Calculated properties

Task: estimate the PW91 result for the Pd₂ZnMn(1 1 0) surface in Pmmm (9.0 Å film).
Answer: magnetic moment 1.11 μB/atom

Q: What does GGA-PBEsol give for the fcc cobalt metal(1 1 0) surface (7.4 Å film)?
A: The magnetic moment is 1.66 μB/atom.

Task: estimate the GGA-PBE result for HfTi2VO8 in Cm.
Answer: magnetic moment 0.08 μB/atom

Task: estimate the r²SCAN result for RuLaSrBaO₆ in R3.
Answer: magnetic moment 0.30 μB/atom

Q: What does GGA-PBE give for the (001) surface of bcc Fe in Im-3m (9.8 Å film)?
A: The magnetic moment is 2.49 μB/atom.

Task: estimate the GGA-PBE result for the Co₂Fe₃Ti(1 0 0) surface in Cmmm (8.0 Å film) (remark: doubtful).
Answer: magnetic moment 1.61 μB/atom

Q: What does GGA-PBEsol give for a (001) film of TiSi (about 10 Å thick, with Pt for the outermost Si)?
A: The magnetic moment is 0.00 μB/atom.

Q: What does r2SCAN+rVV10 give for an ultrathin sheet of Cr₂SnSiSe₆?
A: The magnetic moment is 0.60 μB/atom.

Q: What does LDA+U give for a sheet of CdCl2-type NiCl2 in R-3m (3 layers)?
A: The magnetic moment is 0.67 μB/atom.

Task: estimate the DFT-LDA result for the full-Heusler SnMnNi₂(1 1 0) surface (4.2 Å film).
Answer: magnetic moment 1.15 μB/atom

Q: What does GGA-PBEsol give for SrCaRu2O6 in I-42m?
A: The magnetic moment is 0.31 μB/atom.

Q: What does PW91 give for a (1 0 0) slab of güggenite (Cu₂MgO₃) (8.1 Å film)?
A: The magnetic moment is 0.00 μB/atom.

Q: What does r²SCAN give for Pt₃Fe₃SbAs₂ in P-62m?
A: The magnetic moment is 1.01 μB/atom.

Task: estimate the GGA-PBEsol result for the AuNiMn₂Sb₂(11-20) surface in R3m (4.3 Å film).
Answer: magnetic moment 1.50 μB/atom

Q: What does PBEsol+U give for Fe₉ThGd₂ in R3m?
A: The magnetic moment is 2.51 μB/atom.

Q: What does PBE+U give for nickel(II) chromate in Cmcm?
A: The magnetic moment is 0.33 μB/atom.

Q: What does optB86b-vdW give for the (010) surface of Fe3Ni in Cmmm (3.9 Å film)?
A: The magnetic moment is 2.22 μB/atom.

Task: estimate the GGA-PBE result for the CuNi(1 1 0) surface in C2/m (7.2 Å film).
Answer: magnetic moment 0.22 μB/atom

Q: What does GGA-PBEsol give for the manganese bismuthide(11-20) surface in P6₃/mmc (6.2 Å film)?
A: The magnetic moment is 1.76 μB/atom.

Q: What does PBE+U give for CrRb₂F₆ in Fm-3m?
A: The magnetic moment is 0.22 μB/atom.

Q: What does r²SCAN give for Rh₃Fe₃SiGe₂ in P-6?
A: The magnetic moment is 0.99 μB/atom.

Q: What does PBEsol+U give for VTiO₄ in Pmn2₁?
A: The magnetic moment is 0.17 μB/atom.

Q: What does GGA-PBE give for the CuNiCo(1 1 0) surface in I4mm (3.5 Å film)?
A: The magnetic moment is 0.84 μB/atom.

Task: estimate the HSE result for NiClI in R3m.
Answer: magnetic moment 0.67 μB/atom